compound, space group, method, result
triclinic C11H11BrN2O2S, "P-1, triclinic", r²SCAN+rVV10, elastic modulus c45 -2.0 GPa; elastic modulus c46 0.0 GPa; elastic modulus c56 1.3 GPa
calcioaravaipaite (AlPbCa2F9), -, r²SCAN+rVV10, elastic modulus c24 5.0 GPa; elastic modulus c25 2.5 GPa; elastic modulus c26 8.2 GPa; elastic modulus c34 7.6 GPa; elastic modulus c35 -10.0 GPa; elastic modulus c36 1.9 GPa
rhombohedral Ga2Co7Y3, "R-3m, rhombohedral", r²SCAN, elastic modulus c11 183 GPa; elastic modulus c12 89.0 GPa; elastic modulus c13 76.8 GPa; elastic modulus c33 224 GPa; elastic modulus c44 49.8 GPa; elastic modulus c14 13.6 GPa
orthorhombic OsEr3, "Pnma, orthorhombic", r²SCAN, elastic modulus c44 29.9 GPa; elastic modulus c55 45.1 GPa; elastic modulus c66 41.1 GPa
Hf6CoAl2, P-62m, r²SCAN, elastic modulus c11 214 GPa; elastic modulus c12 87.7 GPa; elastic modulus c13 75.8 GPa; elastic modulus c33 207 GPa; elastic modulus c44 78.3 GPa
triclinic K2Fe(SO4)2·2H2O, "P-1, triclinic", r²SCAN+U, elastic modulus c24 -0.3 GPa; elastic modulus c25 -2.6 GPa; elastic modulus c26 -3.1 GPa; elastic modulus c34 6.1 GPa; elastic modulus c35 -4.4 GPa; elastic modulus c36 -8.1 GPa
BaPd2Sb, Pmmn, r²SCAN+rVV10, elastic modulus c11 131 GPa; elastic modulus c12 28.2 GPa; elastic modulus c13 40.2 GPa; elastic modulus c22 81.4 GPa; elastic modulus c23 42.1 GPa; elastic modulus c33 85.5 GPa
Ca3YGa4, P4/mmm, r²SCAN, elastic modulus c11 69.3 GPa; elastic modulus c12 34.8 GPa; elastic modulus c13 38.5 GPa; elastic modulus c33 64.5 GPa; elastic modulus c44 47.9 GPa; elastic modulus c66 50.2 GPa
orthorhombic Ba(OH)2·H2O, "Pmc21, orthorhombic", r²SCAN+rVV10, elastic modulus c44 15.6 GPa; elastic modulus c55 21.2 GPa; elastic modulus c66 25.8 GPa
monoclinic Zr5S8, "C2/m, monoclinic", r²SCAN, elastic modulus c46 -5.9 GPa
tetragonal CuPtZr, "I4mm, tetragonal", r²SCAN, elastic modulus c11 214 GPa; elastic modulus c12 150 GPa; elastic modulus c13 121 GPa; elastic modulus c33 321 GPa; elastic modulus c44 55.3 GPa; elastic modulus c66 106 GPa
tetragonal Zn2Ir2CaB, "P4/mmm, tetragonal", r²SCAN, elastic modulus c11 368 GPa; elastic modulus c12 80.4 GPa; elastic modulus c13 58.2 GPa; elastic modulus c33 207 GPa; elastic modulus c44 49.9 GPa; elastic modulus c66 88.9 GPa
cubic Be13Lu, "Fm-3c, cubic", r²SCAN, elastic modulus c11 318 GPa; elastic modulus c12 13.7 GPa; elastic modulus c44 121 GPa
Li2ZrF6, P21/c, r²SCAN, elastic modulus c44 23.6 GPa; elastic modulus c55 32.1 GPa; elastic modulus c66 25.3 GPa; elastic modulus c15 -6.9 GPa; elastic modulus c25 2.1 GPa; elastic modulus c35 2.0 GPa
PtIrSe4, P2/m, r²SCAN+rVV10, elastic modulus c11 68.0 GPa; elastic modulus c12 35.0 GPa; elastic modulus c13 34.7 GPa; elastic modulus c22 187 GPa; elastic modulus c23 70.0 GPa; elastic modulus c33 187 GPa
monoclinic V4CN, "C2/m, monoclinic", r²SCAN, elastic modulus c46 -57.3 GPa